{"compound": "LuF₃", "space_group": "P3̄c1", "system": "+2.4% uniaxial strain parallel to [0001]", "method": "PBE+D3", "m_e* [m_0]": 0.49}
{"compound": "YNaC₂O₆", "space_group": "C2", "system": "+1.6% uniaxial strain parallel to [100]", "method": "PBE", "remark": "doubtful", "m_e* [m_0]": 2.16}
{"compound": "NbBiC₂", "space_group": "P6₃mc", "system": "under 0.5 GPa", "method": "LDA", "remark": "doubtful: the gap is so narrow that the bands may be inverted", "m_e* [m_0]": 0.45}
{"compound": "Sc₂YN₃", "space_group": "Cmcm", "system": "-1.5% uniaxial strain parallel to [010]", "method": "LDA", "m_e* [m_0]": 0.35}
{"compound": "GaAl₂Sc₃N₆", "space_group": "R3", "method": "PBE", "m_e* [m_0]": 0.29}
{"compound": "WCaBa₂O₆", "space_group": "I4/m", "system": "under biaxial strain of -1.2% in the (110) plane", "method": "PBE", "remark": "doubtful", "m_e* [m_0]": 0.85}
{"compound": "Mg3Zn2O5", "space_group": "R-3m", "system": "at 4 GPa", "method": "LAK", "m_e* [m_0]": 0.37}
{"compound": "Al₃PN₂", "space_group": "Cmc2₁", "method": "SCAN", "m_e* [m_0]": 0.39}
{"compound": "TaScO₄", "space_group": "Cmc2₁", "method": "r²SCAN", "remark": "doubtful", "m_e* [m_0]": 2.11}
{"compound": "Sr2BiNbO6", "space_group": "I4/m", "system": "at 7.5 GPa", "method": "PBEsol", "m_e* [m_0]": 0.58}
{"compound": "InSc₃N₄", "space_group": "C2/m", "method": "PBE", "m_e* [m_0]": 0.48}
{"compound": "ScSbSe₃", "system": "2D sheet", "method": "optB86b-vdW", "m_e* [m_0]": 0.20}